Calculated properties

AgF₆HgRb in F4̄3m
functional: r2SCAN meta-GGA
ΔHf: -1.74 eV/atom

Rh2CoSn in I4/mmm
functional: r2SCAN meta-GGA
ΔHf: -0.27 eV/atom

Al₄LuNi in Cmcm
functional: DFT (PBE)
ΔHf: -0.52 eV/atom

Ba3MnPdO5 in C2/c
functional: HSE06 hybrid DFT
ΔHf: -2.11 eV/atom

Ra2SrAg3Sb3 in P6322
functional: r²SCAN+rVV10
ΔHf: -0.83 eV/atom

BaLa2CoO5 in I4/mcm
functional: r2SCAN meta-GGA
ΔHf: -2.96 eV/atom

Co₂Cs₃O₅ in Cm
functional: r²SCAN+U
ΔHf: -1.37 eV/atom

Ir₆TaZn in Fm3̄m
functional: DFT (PBE)
ΔHf: -0.28 eV/atom

HoPtSn in P-62m
functional: DFT (PBE)
ΔHf: -1.08 eV/atom

BaOTeZn in R3m
functional: HSEsol
ΔHf: -1.79 eV/atom

SmIr2Ge2 in P4/nmm
functional: r2SCAN meta-GGA
ΔHf: -0.86 eV/atom

CdHf₃ in R3m
functional: r2SCAN meta-GGA
ΔHf: 0.00 eV/atom

BiCs₃F₆ in Fm3̄m
functional: r2SCAN meta-GGA
ΔHf: -2.79 eV/atom

LiMnPdSn in F4̄3m
functional: DFT (PBE)
ΔHf: -0.34 eV/atom

SbSCl in Pnma
functional: r²SCAN+rVV10
ΔHf: -0.69 eV/atom

HInSiSr in P3m1
functional: r²SCANh
ΔHf: -0.42 eV/atom